Calculated properties

When silicon dangling bond with two Si neighbors and one O neighbor, near the interface between Si(001) and SiO2 (1.2 Å into the Si from interface 1, total charge 0, reaction: Si-H → H in one of that atom's back bonds) is calculated with r2SCAN + harmonic transition-state theory (remark: one path at one site in one model; only H's modes are counted; no tunnelling; the same calculation in HSE06 missed its lab check), the hydrogen/deuterium rate ratio of the forward reaction at 125 °C is 1.8 and the hydrogen/deuterium rate ratio of the forward reaction at 400 °C is 1.6. We ran r2SCAN + harmonic transition-state theory on an O vacancy near the interface of amorphous SiO2 on amorphous InGaZnO4 (0.3 Å into the amorphous SiO2 from interface 1, total charge +2, reaction: H in the O vacancy + H on a nearby anion → the vacancy + H2) (remark: one path at one site in one model; the H2 is bound to the site; a doubtful saddle; no saddle lies above both ends; only H's modes are counted; no tunnelling; not checked against measurements) and found that its hydrogen/deuterium rate ratio of the forward reaction at 125 °C is 2.2 and its hydrogen/deuterium rate ratio of the forward reaction at 400 °C is 1.4. We ran r2SCAN + harmonic transition-state theory on a Si dangling bond bonded to two Si atoms and one Ge atom near the interface of a HfO2/SiO2 gate stack on strained Si0.75Ge0.25(001), Si0.75Ge0.25 at the in-plane lattice constant of Si (0.4 Å into the Si0.75Ge0.25 from interface 1, the upper (001) face of Si0.75Ge0.25 against SiO2, total charge 0, reaction: among the atoms of Si• + HF, a step that breaks Ge-Si, Hf-F and O-H and forms Si-F and Si-H) (remark: one path at one site in one model; a more direct path may be much lower; only H's modes are counted; no tunnelling; not checked against measurements) and found that its hydrogen/deuterium rate ratio of the forward reaction at 125 °C is 5.3, its hydrogen/deuterium rate ratio of the forward reaction at 400 °C is 2.8, its reverse-rate isotope ratio, H over D, at T = 125 °C is 2.3 and its reverse-rate isotope ratio, H over D, at T = 400 °C is 1.8. We ran r2SCAN + harmonic transition-state theory on an N dangling bond (backed by two Si) near the interface of Si3N4 on the polar faces of Al0.25Ga0.75N (2.7 Å into the amorphous Si3N4 from interface 1, the metal face, (0001), of Al0.25Ga0.75N against Si3N4, total charge 0, reaction: N-H → bare N + H on a nearby anion) (remark: one path at one site in one model; only H's modes are counted; no tunnelling; not checked against measurements) and found that its hydrogen/deuterium rate ratio of the forward reaction at 125 °C is 3.5, its hydrogen/deuterium rate ratio of the forward reaction at 400 °C is 2.2, its reverse-rate isotope ratio, H over D, at T = 125 °C is 3.4 and its reverse-rate isotope ratio, H over D, at T = 400 °C is 2.2.